| Crystal | Symmetry | Method | Remark | Maximum zone-center phonon frequency (no LO-TO splitting) [1/cm] |
|---|---|---|---|---|
| HfV2O7 | Pa-3 | r²SCAN+U+rVV10 | without LO-TO splitting | 1061 |
| BaAl2O4 | P-31m | r²SCANh | without LO-TO splitting | 959 |
| Sr2Br3F13 | P-1 | PBE0 | without LO-TO splitting | 613 |
| AgPN2 | I-42d | HSE06 | without LO-TO splitting | 1122 |